formula; space group; theory; remark; result
K2MgB4N4H20; I41/a; r²SCAN; -; "average K Bader charge 0.87 e; average Mg Bader charge 1.72 e; average B Bader charge 1.94 e; average N Bader charge -1.54 e; average H Bader charge -0.25 e"
Ta4Ru5Rh; C2/m; r²SCAN; -; "number of electrons in occupied 5d states per Ta atom 3.7; centroid of the occupied Ta 5d PDOS (E_F = 0) -3.45 eV; number of electrons in occupied 4d states per Ru atom 7.3; centroid of the occupied Ru 4d PDOS (E_F = 0) -3.12 eV; number of electrons in occupied 4d states per Rh atom 8.2; centroid of the occupied Rh 4d PDOS (E_F = 0) -3.31 eV"
Ir4Nb3Ti; P4/mmm; r²SCAN; metallic, and in good metals electrons carry most of the heat; "Wiedemann-Franz electronic thermal conductivity κ_el at room temperature in PBEsol with spin-orbit coupling 23 W/mK; B/G ratio 2.52; longitudinal sound velocity 5.30 km/s; transverse speed of sound 2.70 km/s; Debye velocity 3.03 km/s; Θ_D 361 K; κ_L,min 0.95 W/mK"
Rb2FeSnCl6; Immm; r²SCAN+U+rVV10; -; enthalpy of formation -1.6 eV per atom
C8H9BF5NS; P-1; r²SCAN+rVV10; -; "average C Bader charge 0.45 e; average H Bader charge -0.05 e; average B Bader charge 1.92 e; average N Bader charge -1.27 e; average S Bader charge -0.41 e; average F Bader charge -0.67 e"
Ga2Au3Ag3; Cmcm; r²SCAN; -; "reflectivity for light of wavelength 450 nm 64 %; reflectivity for light of wavelength 550 nm 78 %; reflectivity for light of wavelength 633 nm 81 %; reflectivity for light of wavelength 650 nm 82 %"
SnNi5Ge; P4/mmm; r²SCAN; -; volume 13 Å³ per atom
La3Cu2Zn2Si4; Immm; r²SCAN; -; ⟨ε_2^inter⟩ (800–2500 nm) 24
ZrRa2Se4; I4/mmm; r²SCAN+rVV10; -; "ab-plane hole mass 1.1 mₑ; effective mass of holes in the c direction 0.71 mₑ"
ZnTi4GeC2; P-6m2; r²SCAN; -; "reflectivity for light of wavelength 450 nm 47 %; reflectivity for light of wavelength 550 nm 47 %; reflectivity for light of wavelength 633 nm 53 %; reflectivity for light of wavelength 650 nm 54 %"
AlFe6Si5; Immm; r²SCAN; -; "colour parameter L* 75; redness (a*) -5; CIELAB b* 4; CIELAB chroma 7"
Ni6Y12P; Im-3; r²SCAN; -; volume 24 Å³ per atom